BaCa3Pd6Cu2 (R3m, rhombohedral) by r2SCAN+rVV10 -> volume 18.7 Å^3/atom
GaB3N2P2, free-standing 2D crystal, in-plane uniaxial ε = +2%, ⊥ shortest lattice translation by vdW-DF3-opt2 (remark: doubtful) -> electron affinity 3.71 eV
Li2NbVS4 (P-6m2, hexagonal) by PBEsol -> D_calc 4.045 g/cm3, mean nearest-neighbour (NN) spacing 2.440 Å, lattice constant a 3.268 Å, lattice constant c 12.69 Å, average Li-site bond length (6 nearest neighbors) 2.514 Å
Pt5Ni4 (C2/m, monoclinic) by mBEEF -> net magnetization 0.58 Bohr magnetons per atom
NiCu (C2) by PBEsol (remark: doubtful) -> spin polarization ratio near the Fermi energy -32.22 %
BaCaNH (P63mc, hexagonal) by r²SCAN -> lattice constant a 4.302 Å, lattice constant c 9.657 Å, D_calc 4.130 g/cm3, mean nearest-neighbour (NN) spacing 2.421 Å
CaIn2BaCl6 (R3, rhombohedral), in the CaIn2PbCl6 lattice by HSE06 -> CBM effective mass 0.89 m_e
Mg2Zn4SeTe5 (P3m1) by PBEsol -> volume 28.5 Å^3/atom